First-principles data

At the DFT (PBE) level, HfZrCN(110) surface in P4/mmm, #123 (4.6 Å thin film) shows an average nearest-neighbor distance ⟨dNN⟩ of 2.230 angstrom, a film thickness t from the outermost nuclear positions of 2.426 angstrom and a shortest interatomic distance of 2.165 angstrom.

At the DFT (PBEsol) level, the (001) surface plane of crocoite (lead chromate) (3.5 Å thin film) (remark: doubtful) shows an average nearest-neighbor distance ⟨dNN⟩ of 1.776 angstrom, a film thickness t from the outermost nuclear positions of 3.053 angstrom and a shortest interatomic distance of 1.649 angstrom.

According to DFT (PBE), TiZrC2(110) surface in P4/mmm, #123 (6.8 Å thin film) has an average nearest-neighbor distance ⟨dNN⟩ of 2.203 angstrom, a film thickness t from the outermost nuclear positions of 4.596 angstrom and a shortest interatomic distance of 2.100 angstrom.

At the DFT (PBE) level, WC-type molybdenum mononitride(11-20) surface in P-6m2, #187 (5.7 Å thin film) shows an average nearest-neighbor distance ⟨dNN⟩ of 2.089 angstrom, a film thickness t from the outermost nuclear positions of 4.154 angstrom and a shortest interatomic distance of 2.057 angstrom.

According to DFT (r2SCAN), the (101) surface plane of Bi2O2Te (bismuth oxytelluride) in I4/mmm, #139 (3.8 Å thin film) has an average nearest-neighbor distance ⟨dNN⟩ of 2.309 angstrom, a film thickness t from the outermost nuclear positions of 1.895 angstrom and a shortest interatomic distance of 2.104 angstrom.

According to DFT (PBE), a (110)-oriented slab of CsI (cesium iodide) (~11 Å thick, outermost Cs replaced by Tl) has an average nearest-neighbor distance ⟨dNN⟩ of 3.557 angstrom, a height difference Δz between the highest and lowest atoms of 7.625 angstrom and a substituent–host NN distance in the slab of 3.437 angstrom.

According to DFT (PBE), HfZrC2(11-20) surface in R-3m, #166 (8.3 Å thin film) has an average nearest-neighbor distance ⟨dNN⟩ of 2.253 angstrom, a film thickness t from the outermost nuclear positions of 6.486 angstrom and a shortest interatomic distance of 2.184 angstrom.

According to DFT (r2SCAN), the (010) surface plane of HfSiO4 (hafnium silicate) in Cmmm, #65 (9.8 Å thin film) has an average nearest-neighbor distance ⟨dNN⟩ of 1.848 angstrom, a film thickness t from the outermost nuclear positions of 8.858 angstrom and a shortest interatomic distance of 1.718 angstrom.

According to PBE+D3(BJ), a 2D sheet of Sn2S3Se in Pm, #6 (3 layers thick) has an average nearest-neighbor distance ⟨dNN⟩ of 2.604 angstrom, a height difference Δz between the highest and lowest atoms of 14.88 angstrom and a mean spacing of neighbouring layers of 5.889 angstrom.

According to DFT (PBE), TaNbO5(010) surface in P2_1/m, #11 (3.9 Å thin film) has an average nearest-neighbor distance ⟨dNN⟩ of 1.858 angstrom, a film thickness t from the outermost nuclear positions of 2.233 angstrom and a shortest interatomic distance of 1.818 angstrom.

At the DFT (PBE) level, MnP-type nickel monosilicide(100) surface (10.4 Å thin film) shows an average nearest-neighbor distance ⟨dNN⟩ of 2.287 angstrom, a film thickness t from the outermost nuclear positions of 9.444 angstrom and a shortest interatomic distance of 2.247 angstrom.

At the DFT (PBEsol) level, the (11-20) surface of CoAl2 in P-3m1 (5.5 Å film) shows an average nearest-neighbor distance ⟨dNN⟩ of 2.369 angstrom, a film thickness t from the outermost nuclear positions of 4.276 angstrom and a shortest interatomic distance of 2.321 angstrom.